Computed values

Task: estimate the rVV10 result for Pb4Br4I3Cl [Cm] (remark: doubtful: the cell and its end members may not have kept one structure).
Answer: enthalpy of mixing ΔH_mix from the P21/m end members PbBrI and PbBrCl 14.72 meV per atom

Q: What does hybrid DFT (HSE06) give for Ag₂Si₂Y [I4/mmm, #139]?
A: The density of states within about 0.2 eV of the Fermi energy is 0.172 states/eV per atom.